Calculated properties

| Crystal | Space group | Case | Method | CO adsorption energy (HSE06+D4) [eV] |
|---|---|---|---|---|
| half-Heusler HfPtSn | - | (110) surface plane, slab: large | the study of adsorption in HSE06+D4 (starting from r²SCAN+rVV10's structures) | -1.77 |
| barium digermanate | Cmce, no. 64 | (001) surface plane | the study of adsorption in HSE06+D4 (starting from r²SCAN's structures) | -0.27 |
| AgMg3Pd(PO4)3 | C2/c | (010) surface | the study of adsorption in HSE06+D4 (starting from r²SCAN+rVV10's structures) | -0.43 |
| silver tantalate | R-3, no. 148 | (0001) surface plane, slab: large | the study of adsorption in HSE06+D4 (starting from r²SCAN's structures) | -0.69 |
| BeGeAsP | Cc, no. 9 | (010) surface plane, slab: large | the study of adsorption in HSE06+D4 (starting from r²SCAN's structures) | -0.86 |
| AgInHfS4 | Imma, no. 74 | (011) surface plane, slab: large | the study of adsorption in HSE06+D4 (starting from r²SCAN+rVV10's structures) | -1.23 |
| KNb8O14 | P-3m1, no. 164 | (0001) surface plane | the study of adsorption in HSE06+D4 (starting from r²SCAN's structures) | -1.61 |
| BaAg2SiO4 | I222, no. 23 | (010) surface plane, slab: large | the study of adsorption in HSE06+D4 (starting from r²SCAN's structures) | -0.73 |